{"formula": "bare Si(100) p(2×2) surface with tilted dimers", "case": "surface Si atom (bonded to 3 Si, and to I of the adsorbate; 0.5 Å below the adsorbate-free surface's top heavy atom) beside intact adsorbed SiI4, at a coverage of 0.85/nm²", "xc": "HSE06 ΔSCF on r²SCAN+rVV10 geometries", "remark": "its lab check passed, but had no case like this; at best metastable, as a reacted form is lower", "core-level Si 2p3/2 binding energy (from the vacuum level of the adsorbate-free surface, calibrated to one measured line) [eV]": 105.00, "core-level Si 2p3/2 binding-energy shift (relative to the substrate's own line) [eV]": 0.71}
{"formula": "dehydrated amorphous SiO2 with strained, exposed Si sites and 1.4 free OH/nm²", "case": "surface Si atom (bonded to 3 O, and to O of the adsorbate; 3.0 Å below the adsorbate-free surface's top heavy atom) beside reacted butanal (inserted into a surface Si-O bond), at a coverage of 0.69/nm²", "xc": "r²SCAN ΔSCF on r²SCAN+rVV10 geometries", "remark": "its lab check passed, but had no case like this; one small patch, and a learned potential made the glass; the surface is metastable, as it has a lower form; other products may be lower", "core-level Si 2p3/2 binding energy (from the vacuum level of the adsorbate-free surface, calibrated to one measured line) [eV]": 108.75, "core-level Si 2p3/2 binding-energy shift (relative to the substrate's own line) [eV]": -0.06, "initial-state part of the Si 2p3/2 shift (relative to the substrate's own line) [eV]": -0.06, "final-state (screening) part of the Si 2p3/2 shift (relative to the substrate's own line) [eV]": 0.00}